Calculated properties

Task: estimate the DFT (PBEsol) result for LaY5Al4 (P4/mmm).
Answer: DOS near EF (about ±0.2 eV) 0.628 states/eV per atom, shear modulus (VRH average) 34.21 GPa, polycrystalline Young's modulus (Hill) 84.48 GPa, elastic constant C11 81.28 GPa, elastic constant C12 37.94 GPa and elastic constant C13 43.66 GPa